{"compound": "reaction Me-amd* → CH3NC(CH3)NCH2* + H* on Ni/Si-terminated NiSi(111)", "system": "Me-amd: N,N'-dimethylacetamidinate", "method": "harmonic transition-state theory on optB88-vdW//rev-vdW-DF2", "remark": "the same calculation in rev-vdW-DF2 missed its lab check on barriers", "log10 of the forward rate constant in s⁻¹ (200 °C)": 0.1, "log10 of the forward rate constant in s⁻¹ (300 °C)": 2.3, "log10 of the forward rate constant in s⁻¹ (400 °C)": 3.9, "log10 of the backward rate constant in s⁻¹ (300 °C, per site at unit coverages)": 0.6}
{"compound": "β-Si₃N₄(0001) surface with OH and NH densities of 6.0 and 6.0 nm⁻², respectively", "system": "reaction [C4H12NSi]* + Ru(tmm)(CO)3 → [C4H12NSi]Ru(tmm)(CO)2* + CO (Ru(tmm)(CO)3 = tricarbonyl(trimethylenemethane)ruthenium) at a full inhibitor layer of bis(dimethylamino)dimethylsilane (bound by SiMe2(NMe2)2 + H* → SiC4H12N* + C2H7N; 2.0 per nm²), 1.50 nm² slab cell, gas phase at 10 Pa", "method": "transition-state theory on ωB97M-V//r2SCAN+rVV10", "remark": "not checked against measurements; the slab has a lower form; with estimated vibrations", "Arrhenius activation energy of desorption of the gaseous product (250 °C) [eV]": 0.14, "log10 of the rate constant of desorption of the gaseous product in s⁻¹ (250 °C)": 12.8}
{"compound": "amorphous InGaZnO4 (cooled at 3 K/ps)", "system": "O atom (bonded to 2 In, 1 Ga and 1 Zn; 3.71 Å from the defect) at interstitial H (charge -1; as H on metal; nearest metals In at 1.9 Å, Zn at 1.9 Å, Zn at 2.5 Å, In at 3.2 Å and In at 3.3 Å)", "method": "r2SCAN", "remark": "not checked against measurements; a learned potential made the glass; usually not the lowest form at this charge; includes a lasting rearrangement of the glass; without the cell's charged background, about 0.2 eV higher per unit of positive charge; with the core hole its sign may differ", "initial-state O 1s binding-energy shift (relative to its element's mean in the defect-free film) [eV]": 0.10, "initial-state O 1s binding-energy shift (relative to the same atom without the defect) [eV]": 0.10}
{"compound": "added nitrogen atom in amorphous WSi₂", "system": "average over structural realizations", "method": "r2SCAN", "remark": "not checked against measurements; a learned potential made the glass", "zero-point correction to the solution energy at the most stable site (from N2 gas) [eV]": 0.03, "zero-point correction to the activation energy of permeation (from N2 gas) [eV]": 0.00, "zero-point correction to the activation energy of diffusion [eV]": -0.04}
{"compound": "free-standing Hf₀.₅Zr₀.₅O₂ slab (parent phase: monoclinic P21/c, orientation: (100), cation layers: 6)", "system": "Hf/Zr alternating plane by plane, after adsorption of 3 H₂O per side per 27 Å² cell", "method": "one-shot HSE06 on r2SCAN+rVV10 orbitals and geometries", "remark": "not checked against measurements", "energy relative to the bulk monoclinic (P21/c) phase and free H2O at 0 K [meV per cation]": -69.7}
{"compound": "SiMe3(NMe2) adsorbed on bare anatase TiO2(101)", "system": "adsorbed without dissociation, 0.86/nm²", "method": "r2SCAN+rVV10", "deformation energy of the surface [eV]": 0.35, "deformation energy of the adsorbate [eV]": 0.34, "interaction energy of the deformed adsorbate and surface [eV]": -1.93, "nonlocal dispersion term of the adsorption energy [eV]": -0.56}
{"compound": "AlN(10-10), with one NH2 on each top Al and one H on each top N", "system": "reaction N-AlMe(OiPr)* + H → N-Al(OiPr)* + CH4 (ligand's removal by a hydrogen atom; following N-H* + AlMe2(OiPr) → N-AlMe(OiPr)* + CH4; the grafted Al is bonded to one N and one NH2 of the surface), 0.93 nm² cell", "method": "r2SCAN+rVV10", "remark": "not checked against measurements", "adsorption energy before reaction (negative if bound) [eV]": -0.26, "reaction energy (from the separated reactants to the separated products) [eV]": -1.25, "reaction energy (from the separated reactants to the adsorbed products, before desorption) [eV]": -1.44, "desorption energy of the gaseous product [eV]": 0.19}
{"compound": "H₂O adsorbed on the Si-terminated Mo₅Si₃(110) surface", "method": "RPBE//rev-vdW-DF2", "remark": "the same calculation in rev-vdW-DF2 missed its lab check", "adsorption energy (negative if bound) [eV]": -0.05}